Calculated properties

## Ga6P5As (P-4m2), +0.5% uniaxial strain along [100]
PBEsol results
lattice constant c: 16.37 Å
density: 4.366 g/cm³
mean distance to the nearest neighbour: 2.365 Å
shortest distance from As to its first shell of neighbours: 2.421 Å
longest distance from As to its first shell of neighbours: 2.424 Å
mean transverse strain: -0.115 %

## Sn<sub>3</sub>S<sub>2</sub>Se (P2/m)
LDA results
formation energy: -0.44 eV per atom

## rutile VO<sub>2</sub>
LDA results
magnetic moment: 0.00 μB per atom

## HfTi<sub>2</sub>Si<sub>3</sub> (Cmmm)
LAK results
remark: doubtful: it includes the strain energy of another functional's geometry
formation energy: -0.35 eV per atom

## LiPt<sub>7</sub> (Fm-3m)
GFN1-xTB (tight binding) results
shear modulus (Hill average): 27.73 GPa
Young's modulus (Hill average): 79.06 GPa
elastic constant C11: 219.3 GPa
elastic constant C12: 156.0 GPa
elastic constant C44: 25.39 GPa
Poisson's ratio (Hill average): 0.426

## LaScAl<sub>2</sub>O<sub>6</sub> (P-3m1)
PBEsol results
lowest optical phonon at the zone centre (negative if imaginary): 106.7 cm⁻¹

## ordered Ba<sub>0.5</sub>Ca<sub>0.5</sub>ZrO<sub>3</sub> (Amm2)
LDA results
electron effective mass: 0.76 electron masses

## HfSnO<sub>4</sub> (I4<sub>1</sub>/a), at a pressure of 4 GPa
MS2 results
volume: 10.9 Å³ per atom

## TiTa<sub>3</sub> (R-3m), keeping the TiMo<sub>3</sub> lattice
PBEsol results
theoretical band gap: 0.00 eV

## AlCl3 (R-3c)
PBE+D3(BJ) results
mean electronic relative permittivity: 3.679

## TaNbO<sub>5</sub> (P2/m), ε<sub>biax</sub> = -1.5% in the (100) plane
PBEsol results
remark: doubtful
electron effective mass: 0.70 electron masses

## Ag2AuCl3 (P-3m1)
PET-OMat-S (machine-learned potential) results
lowest optical phonon at the zone centre (negative if imaginary): -89.28 cm⁻¹